[PBEsol] K2HfH6 [P-62m], +1% biaxial strain in the (0001) plane: lowest optical-branch frequency at the BZ center (negative for an imaginary mode) = 81.48 1/cm, average high-frequency dielectric constant = 3.829, polarization-averaged long-wavelength refractive index = 1.957, optical birefringence (extraordinary minus ordinary) = 0.183
[SevenNet-l3i5 (machine-learned potential)] AgRhS2 [R3m]: atomic volume = 18.9 Å3/atom
[PBE0] Zn2ScNO2 [Cmc21]: calculated band gap E_g = 4.13 eV
[PBEsol] Sr3GeO4 [Amm2] (remark: without LO-TO splitting): highest Γ-point phonon frequency = 525 1/cm